DFT results

Within GGA-PBEsol, the band of the Si-O stretch of OH bonded to Si (mixed with the motion of the slab's own bonds; bend of CH bonded to two C and Ir; one mode per cell) at the reacting site after the step O-H* + Ir(MeCp)(chd) → O-Ir(chd)* + MeCpH (chd = 1,3-cyclohexadiene) on α-cristobalite SiO$_{2}$(101) with a single-silanol density of 4.9 nm⁻² (supercell cross-section 1.6 nm²) (remark: the product may have lower forms) is found to have an average interatomic distance in the bonds that stretch of 1.624 Å.